{"formula": "AsP2S3Th6", "sg": "C2/m", "xc": "r2SCAN meta-GGA", "energy width ΔE of the hyperbolic window [eV]": 0.00, "mean imaginary dielectric constant ε₂ due to interband transitions at wavelengths of 800 to 2500 nm": 25}
{"formula": "Ca3Ge2Zn", "sg": "Pnma", "xc": "r2SCAN meta-GGA", "calculated band gap Eg [eV]": 0.00}